When YFe2Ge2 in I4/mmm, no. 139 (+1.5% (001) biaxial strain) is calculated with MVS, the density of states within about 0.2 eV of the Fermi energy is 0.769 states/eV per atom, the spin polarization near the Fermi level is -59.66 % and the largest local spin magnetic moment μ_spin is 2.551 μ_B.

When MnCo4In3 in R-3m, no. 166 (+1% (0001) biaxial strain) is calculated with HSE06, the density of states within about 0.2 eV of the Fermi energy is 0.522 states/eV per atom, the spin polarization near the Fermi level is -55.19 % and the largest local spin magnetic moment μ_spin is 3.903 μ_B.

When Sc2RuPd in Fm-3m, no. 225 (with the lattice vectors of Sc2RuNi) is calculated with HLE17, the density of states within about 0.2 eV of the Fermi energy is 0.467 states/eV per atom and the average vF is 4.393 10⁵ m/s.

When Cr3Sn in Pm-3n, no. 223 is calculated with WC, the density of states within about 0.2 eV of the Fermi energy is 0.979 states/eV per atom.